Relaxed structures from a DFT study of a free-standing (110) film of 6 cation layers cut from tetragonal (P42/nmc) Hf0.5Zr0.5O2; indexed on a 3.6 × 3.6 × 5.2 Å cell, Hf and Zr in alternate planes, with 2 × (O added as a peroxide) on each face per 26 Å² cell

They can include metastable forms, forms that only their symmetry keeps from distorting, and reference structures, such as a clean host or a free molecule. Many lattices were held, and may come from another functional. Learned potentials proposed many of the starting structures, and made any amorphous part.

A film (6 Hf, 28 O and 6 Zr atoms), relaxed in r2SCAN+rVV10:
40
Lattice="5.0625 0 0 0 5.1806 0 0 0 28.5" pbc="T T F"
O 0.505 0.544 6.983
O 3.055 2.067 6.976
O 2.009 3.116 6.976
O 4.559 4.639 6.984
Zr 2.532 0.001 7.921
Hf 0.001 2.591 7.952
O 3.842 1.077 9.175
O 1.309 1.533 9.187
O 3.755 3.649 9.188
O 1.223 4.106 9.175
Zr 0 0.001 10.448
Hf 2.532 2.591 10.455
O 1.257 1.048 11.723
O 3.79 1.559 11.718
O 1.273 3.621 11.718
O 3.807 4.133 11.723
Zr 2.531 0 12.985
Hf 0.001 2.59 12.983
O 3.797 1.048 14.25
O 1.266 4.132 14.25
O 1.266 1.56 14.25
O 3.797 3.619 14.25
Hf 2.532 2.589 15.517
Zr 0 5.18 15.515
O 1.275 1.046 16.778
O 3.805 1.558 16.781
O 1.258 3.62 16.781
O 3.788 4.132 16.778
Hf 0 2.589 18.045
Zr 2.531 5.179 18.052
O 3.753 1.074 19.325
O 1.223 1.53 19.313
O 3.84 3.647 19.313
O 1.309 4.103 19.325
Hf 2.531 2.588 20.548
Zr 0 5.178 20.579
O 2.026 0.54 21.517
O 4.539 2.063 21.524
O 0.523 3.113 21.524
O 3.035 4.636 21.517

A film (6 Hf, 28 O and 6 Zr atoms), relaxed in r2SCAN+rVV10:
40
Lattice="5.0625 0 0 0 5.1806 0 0 0 29.2" pbc="T T F"
O 0.532 0.481 7.035
O 3.084 2.009 7.025
O 2.039 3.062 7.024
O 4.585 4.579 7.035
Hf 0.026 2.534 7.997
Zr 2.559 5.122 7.98
O 3.866 1.023 9.239
O 1.343 1.478 9.216
O 3.783 3.588 9.236
O 1.256 4.038 9.241
Hf 2.555 2.528 10.513
Zr 0.031 5.123 10.494
O 1.321 0.984 11.716
O 3.827 1.504 11.795
O 1.321 3.579 11.805
O 3.84 4.087 11.769
Hf 0.023 2.556 13.024
Zr 2.561 5.141 13.051
O 1.333 1.527 14.191
O 3.865 3.587 14.3
O 3.826 1.025 14.362
O 1.358 4.062 14.384
Hf 2.563 2.518 15.585
Zr 0.038 5.127 15.554
O 1.523 0.9 16.557
O 3.845 4.072 16.823
O 3.916 1.49 16.95
O 1.352 3.543 16.997
Zr 2.538 0.014 18.109
Hf 4.952 2.727 18.19
O 1.216 1.413 19.054
O 3.755 3.868 19.387
O 3.721 1.301 19.558
O 1.244 4.041 19.562
Hf 2.397 2.594 20.513
Zr 0.041 0.182 20.652
O 0.66 1.997 21.62
O 1.732 0.953 21.694
O 4.094 4.437 21.994
O 3.114 3.448 22.176

A film (6 Hf, 28 O and 6 Zr atoms), relaxed in r2SCAN+rVV10:
40
Lattice="5.0625 0 0 0 5.1806 0 0 0 30.9" pbc="T T F"
O 1.778 4.801 7.003
O 4.559 3.193 7.722
O 3.497 2.134 7.754
O 1.438 0.474 8.146
Zr 2.738 3.99 8.585
Hf 0.047 1.669 9.09
O 3.951 0.062 9.547
O 1.33 3.197 9.933
O 3.84 2.766 10.403
O 1.014 0.803 10.787
Zr 4.864 4.374 11.298
Hf 2.322 2.071 11.673
O 3.54 0.471 12.145
O 1.255 3.631 12.643
O 3.803 3.227 12.988
O 1.488 1.231 13.451
Zr 2.73 4.81 13.934
Hf 0.201 2.521 14.336
O 4.046 0.917 14.784
O 1.274 4.08 15.304
O 3.785 3.665 15.627
O 1.032 1.675 16.107
Zr 4.855 0.079 16.583
Hf 2.316 2.971 16.983
O 3.544 1.367 17.447
O 1.238 4.516 17.941
O 3.785 4.114 18.289
O 1.479 2.116 18.741
Zr 2.725 0.536 19.249
Hf 0.187 3.401 19.618
O 4.049 1.797 20.129
O 1.225 4.967 20.528
O 3.754 4.552 20.99
O 1.129 2.51 21.336
Zr 5.008 0.935 21.868
Hf 2.321 3.789 22.272
O 3.629 2.172 22.789
O 1.622 0.444 23.138
O 0.556 4.571 23.206
O 3.27 3.072 23.897
